Relaxed structures from a DFT study of an Al vacancy near the interface of SiO2 on the polar faces of Al0.25Ga0.75N

They can include metastable forms and reference structures, such as a clean host or a free molecule. Learned potentials proposed many of the starting structures, and made any amorphous part.

A periodic cell (Al19Ga59H6N75O73Si33, charge -2, net moment 1 μB), relaxed in r2SCAN:
265
Lattice="11.4786 0 0 -0.4415 11.4701 0 0.8757 -0.6175 24.9292" pbc="T T T"
N 2.286 8.828 0.425
N 8.49 7.162 0.479
N 4.616 11.047 0.567
N 9.395 4.141 0.667
N 6.237 4.878 0.732
N 3.288 5.705 0.709
N 0.152 6.433 0.698
N 5.416 7.914 0.662
N 1.867 0.401 0.841
N 1.026 3.38 0.839
N 10.752 9.551 0.826
N 7.779 10.314 0.816
N 10.369 1.123 0.904
N 7.217 1.884 0.85
N 4.124 2.687 0.928
Ga 10.286 7.704 1.244
Ga 4.089 9.283 1.221
Ga 3.737 0.837 1.31
Ga 11.145 4.684 1.344
Ga 8.026 5.392 1.262
Ga 1.914 7.021 1.274
Ga 7.212 8.504 1.307
Al 1.047 10.054 1.292
Ga 6.783 0.064 1.365
Ga 9.004 2.374 1.403
Ga 2.779 3.96 1.43
Al 5.015 6.16 1.375
Al 9.481 10.843 1.429
Al 0.587 1.641 1.459
Ga 5.901 3.151 1.494
N 8.028 5.429 3.237
N 1.964 6.998 3.247
N 10.267 7.711 3.209
N 7.15 8.458 3.227
N 4.101 9.197 3.185
N 1.105 9.973 3.194
N 6.766 0.06 3.293
N 3.717 0.855 3.253
N 0.621 1.636 3.312
N 8.967 2.386 3.333
N 11.159 4.677 3.279
N 5 6.196 3.268
N 9.455 10.791 3.279
N 5.901 3.187 3.396
N 2.799 3.988 3.355
Ga 1.956 0.322 3.891
Ga 10.317 1.104 3.934
Ga 4.116 2.634 3.947
Ga 1.022 3.422 3.95
Ga 9.38 4.186 3.933
Al 6.312 4.954 3.926
Al 3.256 5.737 3.912
Ga 0.154 6.471 3.882
Ga 8.5 7.215 3.905
Al 5.42 7.979 3.858
Al 2.389 8.75 3.891
Ga 10.775 9.501 3.875
Ga 7.194 1.819 3.959
Ga 7.662 10.257 3.961
Ga 4.562 11.009 3.972
N 1.899 0.35 5.823
N 7.249 2.098 5.836
N 6.309 4.972 5.819
N 3.224 5.737 5.812
N 0.178 6.429 5.849
N 8.521 7.192 5.847
N 5.409 8.009 5.762
N 2.387 8.678 5.806
N 10.815 9.492 5.81
N 7.779 10.16 5.806
N 4.375 10.938 5.813
N 10.314 1.102 5.862
N 4.095 2.644 5.883
N 0.985 3.437 5.878
N 9.451 4.203 5.874
Al 1.915 6.96 6.423
Ga 10.288 7.738 6.44
Al 4.142 9.263 6.429
Ga 1.085 10.017 6.43
Ga 9.416 10.754 6.437
Ga 3.716 0.805 6.465
Ga 0.6 1.61 6.47
Ga 9.013 2.38 6.487
Ga 5.847 3.197 6.522
Ga 2.772 3.942 6.457
Al 11.179 4.688 6.457
Ga 8.074 5.439 6.519
Ga 5.006 6.257 6.498
Ga 7.173 8.535 6.477
N 11.181 4.659 8.345
N 1.924 6.944 8.334
N 3.654 0.888 8.438
N 0.637 1.576 8.418
N 8.984 2.389 8.396
N 2.805 3.909 8.399
N 10.272 7.756 8.397
N 4.177 9.214 8.357
N 1.071 10.08 8.408
N 9.45 10.765 8.386
N 5.847 3.237 8.464
N 8.032 5.431 8.479
N 5.057 6.243 8.501
N 7.131 8.469 8.456
N 6.764 0.135 8.628
Al 4.111 2.661 8.948
Ga 0.109 6.456 8.934
Ga 2.392 8.756 8.894
Ga 7.631 10.304 8.941
Al 1.945 0.358 9.015
Ga 10.299 1.093 8.974
Ga 7.201 1.899 9.029
Ga 1.028 3.381 9.039
Ga 9.413 4.161 9.033
Ga 3.279 5.672 9.027
Ga 10.775 9.527 9.037
Ga 4.588 11.046 8.951
Al 6.315 4.949 9.142
Ga 8.502 7.242 9.092
Al 5.426 8.014 9.137
N 4.081 2.712 10.797
N 2.362 8.676 10.84
N 10.296 1.117 10.889
N 0.153 6.477 10.865
N 7.715 10.255 10.91
N 1.957 0.37 10.973
N 7.268 1.949 11.011
N 0.995 3.299 10.994
N 9.44 4.104 10.951
N 3.206 5.709 11.025
N 8.537 7.228 11.046
N 4.505 11.001 11.029
N 6.311 4.935 11.11
Al 1.878 6.944 11.149
N 5.345 8.072 11.147
N 10.827 9.556 11.051
Ga 6.795 0.102 11.43
Ga 3.773 0.956 11.413
Ga 11.204 4.668 11.524
Ga 1.166 10.029 11.522
Ga 9.432 10.813 11.47
Al 0.543 1.528 11.561
Al 9.016 2.369 11.577
Ga 5.828 3.075 11.6
Al 3.942 9.326 11.648
Ga 2.752 3.878 11.664
Ga 8.161 5.403 11.668
Ga 10.328 7.732 11.725
Ga 7.226 8.539 11.681
Ga 4.978 6.22 11.795
O 5.122 2.054 13.075
O 2.677 9.685 13.117
O 6.949 -0.075 13.233
O 11.73 0.958 13.193
H 2.786 3.795 13.189
H 10.542 7.848 13.24
O 9.337 2.152 13.274
O 11.392 5.133 13.272
O 8.692 5.271 13.4
O 7.533 8.908 13.463
O 4.981 6.075 13.639
O 9.091 11.047 13.786
Si 10.308 1.077 13.965
Si 7.504 10.421 14.007
Si 10.088 5.247 14.194
Si 5.246 2.319 14.663
Si 3.009 9.306 14.695
O 6.405 3.475 14.823
O 3.318 7.734 14.75
O 4.359 10.139 14.928
Si 4.169 6.375 14.992
O 3.767 2.734 15.19
O 10.113 6.565 15.186
O 10.169 4.028 15.256
O 3.018 5.253 15.275
O 10.651 1.471 15.504
O 6.924 10.488 15.538
O 5.675 1.072 15.595
O 1.177 3.254 15.696
Si 2.712 3.765 15.835
O 1.869 9.584 15.819
Si 5.398 10.961 15.849
O 7.78 5.6 15.946
Si 11.089 2.963 16.013
Si 7.156 4.086 16.118
Si 8.975 6.685 16.306
O 5.093 6.562 16.36
O 8.641 8.278 16.539
O 10.908 9.696 16.663
O 8.171 3.008 16.77
O 5.978 4.264 17.228
Si 0.96 9.423 17.161
O 2.991 3.798 17.41
Si 9.462 9.418 17.363
O 4.941 10.594 17.355
O 10.663 3.065 17.592
Si 5.619 5.768 17.703
O 8.586 10.759 17.652
O 9.501 6.21 17.768
O 1.06 7.959 17.906
Si 9.112 2.976 18.099
O 1.437 10.558 18.242
O 6.944 6.3 18.53
Si 3.141 4.632 18.76
O 4.404 5.655 18.755
Si 5.384 -0.423 18.903
O 8.924 1.603 18.912
Si 8.461 5.8 18.943
O 9.875 8.933 18.86
Si 8.475 0.062 18.991
O 1.837 5.569 18.962
O 4.473 0.916 19.082
O 8.624 4.186 19.081
O 6.899 -0.004 19.209
Si 1.386 7.092 19.267
Si 1.69 -0.351 19.767
O 3.39 3.457 19.831
O 4.457 9.758 19.783
O 2.1 1.201 19.964
O 2.615 7.848 19.989
Si 3.588 1.872 20.072
Si 9.963 9.855 20.201
O 11.192 10.895 20.183
O 8.924 6.518 20.306
O 11.591 6.9 20.27
O 8.658 10.787 20.291
Si 3.282 9.13 20.718
O 2.156 10.29 20.811
Si 10.212 7.136 21.077
O 10.084 8.731 21.331
O 4.369 1.886 21.477
O 5.779 -0.284 22.082
O 3.647 8.653 22.229
Si 5.256 1.14 22.585
O 10.124 6.458 22.572
O 6.155 8.617 23.13
O 5.343 4.155 23.231
O 1.56 7.3 23.212
O 6.462 1.918 23.341
O 10.213 1.91 23.345
O 11.479 4.272 23.265
O 2.753 4.696 23.324
O 8.779 4.083 23.351
O 7.408 6.243 23.376
O 8.202 -0.581 23.523
O 1.547 0.865 23.457
O 4.689 6.585 23.511
O 8.743 8.321 23.542
Si 2.696 8.373 23.545
Ga 6.016 10.352 23.533
O 2.005 9.859 23.631
O 10.333 10.347 23.582
O 4.119 0.658 23.709
Ga 7.021 3.701 23.73
Ga 1.19 5.564 23.686
Si 8.961 6.738 23.68
Si 10.209 3.45 23.784
Si 4.203 5.059 23.844
Si 6.154 7.221 23.825
Ga 11.283 0.586 23.872
Si 2.711 -0.063 24.018
Si 8.865 9.85 23.983
H 1.932 2.753 24.743
H 11.579 9.018 24.734
H 8.053 1.232 24.755
H 5.081 2.122 24.846

A periodic cell (Al19Ga59H6N75O73Si33, charge -1), relaxed in r2SCAN:
265
Lattice="11.4786 0 0 -0.4415 11.4701 0 0.8757 -0.6175 24.9292" pbc="T T T"
N 2.298 8.824 0.433
N 8.497 7.157 0.48
N 4.627 11.046 0.575
N 9.405 4.139 0.674
N 6.244 4.875 0.739
N 3.296 5.702 0.715
N 0.161 6.431 0.702
N 5.422 7.912 0.669
N 1.038 3.38 0.843
N 10.761 9.549 0.829
N 7.787 10.312 0.827
N 1.881 0.4 0.851
N 10.38 1.122 0.91
N 7.228 1.884 0.856
N 4.137 2.683 0.94
Ga 10.294 7.7 1.236
Ga 4.097 9.282 1.216
Ga 3.748 0.835 1.309
Ga 11.155 4.682 1.342
Ga 8.034 5.388 1.258
Ga 1.922 7.018 1.27
Ga 7.219 8.498 1.296
Al 1.057 10.052 1.285
Ga 6.793 0.069 1.359
Ga 9.014 2.374 1.406
Ga 2.79 3.958 1.431
Al 5.023 6.156 1.375
Al 9.493 10.843 1.421
Al 0.598 1.641 1.457
Ga 5.915 3.148 1.502
N 8.038 5.432 3.24
N 10.275 7.713 3.21
N 7.157 8.458 3.228
N 4.11 9.203 3.197
N 1.111 9.974 3.196
N 6.781 0.066 3.302
N 3.733 0.848 3.267
N 0.635 1.635 3.316
N 8.98 2.389 3.338
N 11.171 4.679 3.282
N 5.009 6.198 3.273
N 1.974 7 3.25
N 9.463 10.793 3.281
N 5.913 3.186 3.405
N 2.811 3.986 3.36
Ga 1.964 0.321 3.884
Ga 10.329 1.113 3.928
Ga 1.034 3.425 3.949
Ga 9.392 4.189 3.932
Al 6.322 4.954 3.927
Al 3.265 5.736 3.91
Ga 0.164 6.472 3.876
Ga 8.511 7.213 3.893
Al 5.425 7.975 3.857
Al 2.392 8.75 3.884
Ga 10.785 9.5 3.865
Ga 7.673 10.254 3.912
Ga 4.583 11.006 3.945
Ga 7.214 1.834 4.007
Ga 4.131 2.638 3.95
N 1.929 0.346 5.826
N 6.319 4.983 5.822
N 3.23 5.745 5.814
N 0.185 6.446 5.848
N 8.527 7.214 5.845
N 5.409 8.009 5.77
N 2.387 8.698 5.808
N 10.805 9.506 5.809
N 7.8 10.124 5.777
N 4.371 10.922 5.817
N 10.33 1.115 5.862
N 7.259 2.042 5.874
N 4.115 2.649 5.888
N 0.999 3.444 5.88
N 9.466 4.229 5.875
Al 1.921 6.966 6.425
Ga 10.299 7.745 6.447
Ga 1.08 10.027 6.446
Ga 9.434 10.785 6.44
Ga 3.727 0.836 6.485
Ga 0.618 1.623 6.475
Ga 8.994 2.397 6.474
Ga 5.895 3.177 6.511
Ga 2.786 3.949 6.459
Al 11.193 4.699 6.459
Ga 8.079 5.443 6.519
Ga 5.007 6.244 6.505
Ga 7.16 8.504 6.49
Al 4.134 9.231 6.455
N 11.189 4.671 8.346
N 1.927 6.956 8.332
N 3.661 0.895 8.441
N 0.647 1.583 8.421
N 8.99 2.399 8.393
N 2.81 3.919 8.399
N 10.275 7.771 8.4
N 4.173 9.222 8.372
N 1.071 10.094 8.418
N 9.445 10.777 8.381
N 5.855 3.245 8.462
N 8.035 5.443 8.476
N 5.057 6.251 8.505
N 7.128 8.478 8.457
N 6.75 0.138 8.621
Ga 0.114 6.467 8.942
Ga 2.381 8.759 8.915
Ga 7.645 10.298 8.948
Al 1.952 0.37 9.039
Ga 10.305 1.108 8.976
Ga 7.208 1.926 9.019
Al 4.117 2.676 8.951
Ga 1.033 3.393 9.042
Ga 9.421 4.173 9.029
Ga 3.276 5.683 9.035
Ga 4.557 11.047 9
Al 6.318 4.958 9.141
Ga 8.51 7.247 9.096
Ga 10.776 9.54 9.055
Al 5.421 8.015 9.151
N 4.081 2.729 10.793
N 10.299 1.127 10.887
N 9.438 4.115 10.944
N 0.151 6.492 10.87
N 2.357 8.688 10.856
N 7.702 10.28 10.903
N 1.975 0.389 10.994
N 7.262 1.948 11
N 0.993 3.313 10.992
N 3.202 5.723 11.028
N 8.536 7.245 11.043
N 4.508 11.019 11.035
N 6.313 4.944 11.108
N 10.825 9.577 11.064
Al 1.873 6.955 11.178
N 5.34 8.083 11.151
Ga 6.79 0.118 11.467
Ga 3.79 0.993 11.485
Ga 11.202 4.679 11.526
Ga 9.43 10.832 11.502
Al 0.547 1.543 11.565
Al 9.02 2.38 11.569
Ga 5.821 3.088 11.59
Ga 1.169 10.05 11.556
Ga 2.749 3.892 11.664
Ga 8.161 5.414 11.666
Ga 10.327 7.746 11.735
Ga 7.218 8.546 11.676
Al 3.937 9.338 11.661
Ga 4.974 6.224 11.803
O 5.08 2.008 13.05
O 2.666 9.732 13.118
O 11.724 0.969 13.191
H 2.787 3.797 13.186
H 10.535 7.861 13.25
O 6.948 -0.059 13.255
O 9.324 2.153 13.263
O 11.392 5.143 13.271
O 8.693 5.274 13.39
O 7.534 8.924 13.448
O 4.979 6.057 13.639
O 9.091 11.05 13.755
Si 10.302 1.088 13.962
Si 7.504 10.426 14.017
Si 10.086 5.248 14.192
Si 5.217 2.292 14.65
O 3.277 7.714 14.671
Si 3.001 9.295 14.689
O 6.388 3.439 14.786
O 4.383 10.079 14.915
Si 4.143 6.371 14.977
O 3.742 2.725 15.166
O 10.157 4.019 15.24
O 10.102 6.563 15.182
O 3 5.243 15.265
O 10.631 1.468 15.503
O 6.925 10.487 15.544
O 5.633 1.04 15.576
O 1.158 3.247 15.69
Si 2.694 3.756 15.83
O 1.88 9.573 15.827
Si 5.386 10.935 15.849
O 7.758 5.598 15.911
Si 11.071 2.962 16.014
Si 7.129 4.083 16.081
O 5.054 6.588 16.346
Si 8.954 6.679 16.295
O 8.633 8.274 16.529
O 10.911 9.677 16.652
O 8.142 3.013 16.751
O 5.935 4.275 17.168
Si 0.96 9.409 17.165
O 4.913 10.575 17.347
O 2.976 3.782 17.402
Si 9.464 9.407 17.355
O 10.633 3.068 17.586
O 8.595 10.753 17.638
Si 5.59 5.773 17.676
O 9.473 6.193 17.754
O 1.062 7.944 17.904
Si 9.078 2.974 18.085
O 1.429 10.545 18.247
O 6.919 6.292 18.504
O 4.384 5.645 18.736
Si 3.127 4.617 18.754
Si 5.371 -0.443 18.898
O 8.892 1.598 18.89
Si 8.431 5.791 18.93
O 9.874 8.925 18.853
Si 8.467 0.051 18.973
O 1.821 5.55 18.964
O 4.471 0.901 19.087
O 8.585 4.178 19.071
O 6.892 -0.037 19.185
Si 1.376 7.076 19.266
Si 1.684 -0.364 19.773
O 3.387 3.443 19.823
O 4.447 9.741 19.78
O 2.099 1.186 19.973
O 2.604 7.826 19.997
Si 3.586 1.86 20.073
Si 9.953 9.848 20.194
O 11.187 10.883 20.19
O 8.902 6.51 20.292
O 11.573 6.894 20.262
O 8.652 10.786 20.277
Si 3.273 9.112 20.715
O 2.148 10.272 20.817
Si 10.191 7.128 21.062
O 10.055 8.722 21.327
O 4.368 1.883 21.48
O 5.787 -0.282 22.08
O 3.65 8.645 22.228
Si 5.261 1.141 22.583
O 10.113 6.45 22.559
O 6.156 8.618 23.14
O 5.351 4.156 23.235
O 1.562 7.3 23.226
O 6.467 1.916 23.347
O 11.484 4.27 23.271
O 2.758 4.689 23.334
O 10.214 1.906 23.356
O 8.786 4.086 23.366
O 7.407 6.239 23.382
O 8.21 -0.581 23.537
O 1.556 0.863 23.47
O 4.687 6.585 23.521
Si 2.706 8.367 23.545
Ga 6.023 10.354 23.527
O 8.744 8.315 23.558
O 2.017 9.854 23.648
O 10.343 10.34 23.598
O 4.133 0.653 23.718
Ga 7.027 3.697 23.729
Ga 1.196 5.561 23.683
Si 8.962 6.728 23.675
Si 10.216 3.447 23.788
Si 4.208 5.056 23.847
Si 6.154 7.218 23.827
Ga 11.291 0.583 23.87
Si 2.724 -0.065 24.023
Si 8.871 9.845 23.988
H 1.945 2.753 24.747
H 11.589 9.016 24.737
H 8.064 1.235 24.76
H 5.099 2.114 24.857

A periodic cell (Al19Ga59H6N75O73Si33, charge +1), relaxed in r2SCAN:
265
Lattice="11.4786 0 0 -0.4415 11.4701 0 0.8757 -0.6175 24.9292" pbc="T T T"
N 8.503 7.148 0.492
N 2.311 8.818 0.451
N 4.644 11.047 0.616
N 9.407 4.125 0.697
N 3.302 5.695 0.728
N 0.17 6.421 0.71
N 5.431 7.908 0.7
N 6.246 4.863 0.763
N 1.889 0.396 0.875
N 10.376 1.111 0.947
N 7.225 1.862 0.906
N 1.041 3.372 0.855
N 10.766 9.541 0.852
N 7.79 10.3 0.86
N 4.141 2.678 0.966
Ga 10.303 7.688 1.223
Ga 4.104 9.282 1.225
Ga 3.755 0.829 1.321
Ga 11.159 4.675 1.337
Ga 8.036 5.379 1.252
Ga 1.93 7.014 1.265
Ga 7.231 8.49 1.303
Al 1.066 10.047 1.279
Ga 6.806 0.045 1.409
Ga 9.011 2.365 1.425
Ga 2.792 3.955 1.431
Al 5.027 6.15 1.381
Al 9.493 10.83 1.436
Al 0.6 1.635 1.461
Ga 5.918 3.141 1.524
N 8.042 5.424 3.248
N 10.29 7.701 3.208
N 4.12 9.214 3.227
N 1.12 9.972 3.202
N 3.741 0.845 3.294
N 0.629 1.63 3.329
N 11.172 4.671 3.289
N 5.016 6.207 3.287
N 1.982 7.002 3.259
N 7.181 8.457 3.268
N 9.466 10.77 3.321
N 6.814 0.033 3.387
N 8.966 2.379 3.373
N 5.919 3.178 3.44
N 2.81 3.988 3.371
Ga 10.812 9.475 3.846
Ga 1.962 0.319 3.874
Ga 10.326 1.111 3.923
Ga 4.124 2.643 3.948
Ga 1.034 3.422 3.944
Ga 9.395 4.185 3.923
Al 6.324 4.959 3.921
Al 3.27 5.741 3.905
Ga 0.178 6.462 3.86
Ga 8.537 7.189 3.878
Al 5.433 7.984 3.855
Al 2.4 8.75 3.88
Ga 7.205 1.826 4.038
Ga 7.708 10.221 3.969
Ga 4.587 11.012 3.975
N 1.906 0.35 5.826
N 6.318 4.998 5.822
N 3.244 5.765 5.817
N 0.197 6.437 5.847
N 8.546 7.227 5.84
N 5.452 8.067 5.778
N 2.401 8.719 5.817
N 10.795 9.49 5.802
N 10.272 1.068 5.87
N 7.195 1.949 5.949
N 4.097 2.666 5.899
N 0.981 3.431 5.884
N 9.45 4.214 5.88
N 4.439 10.985 5.88
Ga 8.973 2.396 6.448
Ga 2.769 3.967 6.448
Al 11.185 4.695 6.442
Al 1.928 6.979 6.41
Ga 10.324 7.726 6.435
Ga 7.246 8.578 6.394
Al 4.14 9.268 6.437
Ga 1.07 10.035 6.435
Ga 9.367 10.703 6.352
Ga 3.686 0.854 6.453
Ga 0.586 1.606 6.459
Ga 5.871 3.211 6.478
Ga 8.077 5.455 6.499
Ga 5.023 6.277 6.49
N 6.817 0.133 6.991
N 6.673 0.27 8.175
N 11.184 4.686 8.336
N 1.926 6.971 8.321
N 9.43 10.774 8.324
N 3.649 0.918 8.437
N 0.626 1.59 8.415
N 8.982 2.404 8.382
N 2.797 3.94 8.395
N 10.279 7.782 8.397
N 7.132 8.504 8.404
N 4.174 9.247 8.373
N 1.072 10.111 8.421
N 5.835 3.28 8.454
N 8.026 5.449 8.466
N 5.052 6.284 8.501
Ga 0.123 6.475 8.94
Ga 2.359 8.753 8.92
Al 1.926 0.393 9.048
Ga 10.298 1.109 8.964
Al 4.094 2.707 8.952
Ga 1.023 3.406 9.032
Ga 9.435 4.199 9.015
Ga 3.265 5.703 9.033
Ga 7.235 2.136 9.062
Al 6.302 5.004 9.139
Ga 8.53 7.223 9.077
Al 5.418 8.031 9.146
Ga 10.801 9.54 9.058
Ga 7.835 10.117 9.062
Ga 4.362 11.015 9.063
N 4.074 2.751 10.787
N 10.288 1.125 10.869
N 9.427 4.119 10.926
N 0.145 6.51 10.865
N 2.355 8.702 10.862
N 7.686 10.312 10.911
N 1.99 0.409 11.003
N 7.24 1.937 10.965
N 0.981 3.325 10.98
N 3.194 5.741 11.024
N 8.523 7.266 11.021
N 4.523 11.047 10.998
N 6.31 4.952 11.099
N 5.339 8.101 11.142
N 10.817 9.6 11.064
Al 1.865 6.968 11.212
Ga 6.781 0.135 11.505
Ga 3.792 1.04 11.547
Ga 11.193 4.692 11.525
Al 0.543 1.559 11.555
Al 9.027 2.386 11.555
Ga 5.793 3.115 11.599
Ga 1.174 10.071 11.579
Ga 9.445 10.857 11.588
Ga 2.73 3.915 11.663
Ga 8.157 5.426 11.66
Ga 10.321 7.756 11.736
Ga 7.201 8.534 11.695
Al 3.933 9.347 11.679
Ga 4.961 6.229 11.809
O 5.056 1.963 13.026
O 2.689 9.79 13.107
O 11.7 0.963 13.166
O 9.293 2.139 13.244
H 2.787 3.791 13.179
O 6.939 -0.067 13.264
O 11.402 5.168 13.256
H 10.501 7.884 13.251
O 8.71 5.29 13.363
O 7.538 8.926 13.442
O 4.991 6.033 13.627
O 9.085 11.049 13.703
Si 10.291 1.102 13.961
Si 7.496 10.418 14.034
Si 10.095 5.257 14.188
Si 5.196 2.274 14.647
O 3.264 7.7 14.557
O 6.381 3.409 14.741
Si 3.012 9.284 14.683
O 4.418 10.025 14.907
Si 4.129 6.367 14.954
O 3.724 2.727 15.134
O 10.153 3.999 15.193
O 2.988 5.238 15.235
O 10.108 6.562 15.176
O 10.619 1.465 15.493
O 5.6 1.011 15.552
O 6.929 10.497 15.551
O 1.147 3.243 15.672
Si 2.68 3.757 15.824
O 1.905 9.544 15.825
O 7.755 5.6 15.863
Si 5.375 10.915 15.864
Si 11.061 2.966 16.01
Si 7.116 4.089 16.041
O 5.025 6.618 16.318
Si 8.948 6.676 16.284
O 8.643 8.276 16.51
O 10.935 9.655 16.643
O 8.122 3.021 16.721
O 5.9 4.295 17.097
Si 0.978 9.386 17.174
O 4.89 10.561 17.35
O 2.964 3.784 17.39
Si 9.485 9.396 17.351
O 10.607 3.083 17.567
Si 5.572 5.786 17.645
O 8.624 10.749 17.62
O 9.457 6.178 17.737
O 1.08 7.92 17.904
Si 9.049 2.977 18.066
O 1.45 10.523 18.249
O 6.907 6.293 18.463
O 4.375 5.647 18.708
Si 3.128 4.606 18.752
O 9.887 8.912 18.848
Si 5.379 -0.468 18.911
O 8.871 1.595 18.857
Si 8.411 5.788 18.916
Si 8.481 0.04 18.954
O 1.82 5.53 18.986
O 4.495 0.882 19.113
O 8.549 4.173 19.054
O 6.908 -0.083 19.162
Si 1.376 7.058 19.279
Si 1.702 -0.377 19.775
O 3.417 3.429 19.807
O 4.46 9.712 19.788
O 2.11 1.177 19.966
O 2.595 7.814 20.019
Si 3.597 1.848 20.081
Si 9.962 9.839 20.19
O 11.208 10.856 20.197
O 8.886 6.503 20.279
O 11.561 6.888 20.26
O 8.674 10.794 20.263
Si 3.279 9.099 20.723
O 2.171 10.274 20.828
Si 10.174 7.12 21.052
O 10.031 8.713 21.328
O 4.354 1.877 21.505
O 5.801 -0.279 22.094
O 3.656 8.642 22.242
Si 5.259 1.139 22.598
O 10.1 6.439 22.553
O 5.361 4.158 23.243
O 1.566 7.293 23.247
O 6.154 8.627 23.186
O 11.486 4.258 23.298
O 2.765 4.678 23.348
O 6.459 1.908 23.384
O 10.204 1.891 23.389
O 8.789 4.088 23.399
O 7.403 6.235 23.402
O 1.557 0.86 23.512
O 4.689 6.587 23.547
Ga 6.039 10.369 23.543
O 8.226 -0.576 23.574
O 8.744 8.306 23.589
Si 2.714 8.36 23.551
O 10.356 10.321 23.645
O 4.143 0.635 23.743
Ga 7.028 3.686 23.738
Ga 1.204 5.551 23.679
Si 8.962 6.717 23.677
O 2.018 9.843 23.683
Si 10.217 3.436 23.805
Si 6.157 7.218 23.848
Ga 11.289 0.571 23.888
Si 4.215 5.051 23.852
Si 2.73 -0.074 24.042
Si 8.876 9.836 24.011
H 8.055 1.198 24.81
H 1.949 2.742 24.759
H 11.586 9.023 24.76
H 5.116 2.104 24.882
